{"formula": "K4ZnBi2", "sg": "R-3m, No. 166", "xc": "GGA-PBEsol", "elastic tensor component C44 [GPa]": 2.13, "ω_max(Γ) of the simulation cell [cm⁻¹]": 252.8, "ν_VRH": 0.320, "longitudinal wave speed c_L in a polycrystal [km s⁻¹]": 2.325, "polycrystalline shear wave velocity [km s⁻¹]": 1.196, "Debye temperature Θ_D from the average sound velocity [K]": 113.3}
{"formula": "Au2HgSiTe4", "sg": "I-42m", "xc": "PBEsol+U", "elastic tensor component C44 [GPa]": 24.21, "ν_VRH": 0.370, "longitudinal wave speed c_L in a polycrystal [km s⁻¹]": 3.126, "polycrystalline shear wave velocity [km s⁻¹]": 1.422, "Debye temperature Θ_D from the average sound velocity [K]": 153.2}
{"formula": "ScAlN2", "sg": "P-3m1", "xc": "PET-OMAD-S (machine-learned potential)", "elastic tensor component C44 [GPa]": 152.3, "ν_VRH": 0.200, "longitudinal wave speed c_L in a polycrystal [km s⁻¹]": 10.15, "polycrystalline shear wave velocity [km s⁻¹]": 6.221, "Debye temperature Θ_D from the average sound velocity [K]": 958.2}
{"formula": "TaMo3N4", "sg": "P-3m1, No. 164", "xc": "MACE-MPA-0 (machine-learned potential)", "elastic tensor component C44 [GPa]": 167.6, "ν_VRH": 0.305, "longitudinal wave speed c_L in a polycrystal [km s⁻¹]": 7.929, "polycrystalline shear wave velocity [km s⁻¹]": 4.197, "Debye temperature Θ_D from the average sound velocity [K]": 643.9}
{"formula": "Ta3TiMo2", "sg": "P4/mmm, No. 123", "xc": "EAM (force field)", "elastic tensor component C44 [GPa]": 94.92, "ν_VRH": 0.328, "longitudinal wave speed c_L in a polycrystal [km s⁻¹]": 4.738, "polycrystalline shear wave velocity [km s⁻¹]": 2.396, "Debye temperature Θ_D from the average sound velocity [K]": 310.6}
{"formula": "V4ZnGeC2", "sg": "P-6m2, No. 187", "xc": "PET-OMAD-S (machine-learned potential)", "elastic tensor component C44 [GPa]": 115.0, "ν_VRH": 0.259, "longitudinal wave speed c_L in a polycrystal [km s⁻¹]": 6.679, "polycrystalline shear wave velocity [km s⁻¹]": 3.811, "Debye temperature Θ_D from the average sound velocity [K]": 558.0}
{"formula": "Ca3BeN2O", "sg": "P4/mmm, No. 123", "xc": "MACE-MPA-0 (machine-learned potential)", "elastic tensor component C44 [GPa]": 37.97, "ν_VRH": 0.261, "longitudinal wave speed c_L in a polycrystal [km s⁻¹]": 7.699, "polycrystalline shear wave velocity [km s⁻¹]": 4.376, "Debye temperature Θ_D from the average sound velocity [K]": 593.1}
{"formula": "PNbO4", "sg": "I41/a, No. 88", "xc": "SevenNet-0 (machine-learned potential)", "elastic tensor component C44 [GPa]": 60.70, "ν_VRH": 0.315, "longitudinal wave speed c_L in a polycrystal [km s⁻¹]": 5.710, "polycrystalline shear wave velocity [km s⁻¹]": 2.966, "Debye temperature Θ_D from the average sound velocity [K]": 460.8}
{"formula": "IrAgCu2Al4", "sg": "P3m1", "xc": "PET-OMat-S (machine-learned potential)", "elastic tensor component C44 [GPa]": 44.13, "ν_VRH": 0.332, "longitudinal wave speed c_L in a polycrystal [km s⁻¹]": 5.003, "polycrystalline shear wave velocity [km s⁻¹]": 2.511, "Debye temperature Θ_D from the average sound velocity [K]": 337.7}
{"formula": "Rb2BaSrI6", "sg": "R3, No. 146", "xc": "MACE-MPA-0 (machine-learned potential)", "elastic tensor component C44 [GPa]": 4.92, "ω_max(Γ) of the simulation cell [cm⁻¹]": 112.4, "ν_VRH": 0.372, "longitudinal wave speed c_L in a polycrystal [km s⁻¹]": 2.313, "polycrystalline shear wave velocity [km s⁻¹]": 1.045, "Debye temperature Θ_D from the average sound velocity [K]": 92.66}
{"formula": "ordered GaTe0.5S0.5", "sg": "R3m, No. 160", "xc": "PET-MAD-S 1.6 (machine-learned potential)", "remark": "doubtful: it relaxed to a cell whose proportions differ from the given one's by over 8%", "elastic tensor component C44 [GPa]": 9.19, "ν_VRH": 0.341, "longitudinal wave speed c_L in a polycrystal [km s⁻¹]": 2.989, "polycrystalline shear wave velocity [km s⁻¹]": 1.467, "Debye temperature Θ_D from the average sound velocity [K]": 172.7}
{"formula": "BaSr2In4O9", "sg": "R32, No. 155", "xc": "GGA-PBEsol", "elastic tensor component C44 [GPa]": 21.09, "ω_max(Γ) of the simulation cell [cm⁻¹]": 649.2, "ν_VRH": 0.352, "longitudinal wave speed c_L in a polycrystal [km s⁻¹]": 5.228, "polycrystalline shear wave velocity [km s⁻¹]": 2.496, "Debye temperature Θ_D from the average sound velocity [K]": 340.3}